Q: What does DFT (r2SCAN) give for In4Pt2SrBa (P-1, #2) (remark: doubtful: it includes the strain energy of another functional's geometry)?
A: The E_mix (ref. BaPtIn2 and SrPtIn2, both Cmcm) is 6.023 meV atom⁻¹.